Calculated properties

ScFeNi2C (P4/mmm)
functional: r2SCAN+SOC
magnetocrystalline anisotropy constant: 0.22 MJ/m³
anisotropy energy E_ani: 0.077 meV per magnetic atom

Sc2VInC (P4/mmm)
functional: r2SCAN+SOC
magnetocrystalline anisotropy constant: -0.071 MJ/m³
anisotropy energy E_ani: -0.038 meV per magnetic atom

Co4 Ga5 Pd1 (P4/mmm, #123)
functional: r2SCAN+SOC
magnetocrystalline anisotropy constant: -0.039 MJ/m³
anisotropy energy E_ani: -0.0075 meV per magnetic atom

Ni10 Sr1 Zr1 (Pmmm, #47)
functional: r2SCAN+SOC
magnetocrystalline anisotropy constant: 0.40 MJ/m³
anisotropy energy E_ani: 0.040 meV per magnetic atom
anisotropy field: 3.7 T
magnetic hardness parameter √(K/(μ₀M_s²)): 2.57
BH_max limit: 15 kJ/m³

MnAl (manganese aluminum) (I4_1/amd, #141)
functional: r2SCAN+SOC
magnetocrystalline anisotropy constant: -0.22 MJ/m³
anisotropy energy E_ani: -0.038 meV per magnetic atom
experiment: MnAl (L1_0): magnetic anisotropy constant = 1.7 MJ/m³ (298 K, uniaxial constant Ku)

C5H11MnNO6 (Cc, #9)
functional: r2SCAN+SOC
magnetocrystalline anisotropy constant: 0.0015 MJ/m³
anisotropy energy E_ani: 0.0020 meV per magnetic atom

La4MnOSe6 (P63mc)
functional: r2SCAN+SOC
magnetocrystalline anisotropy constant: 0.017 MJ/m³
anisotropy energy E_ani: 0.031 meV per magnetic atom

Mn6 Ni16 P7 (Fm-3m, #225)
functional: r2SCAN+SOC
magnetocrystalline anisotropy constant: -0.26 MJ/m³
anisotropy energy E_ani: -0.086 meV per magnetic atom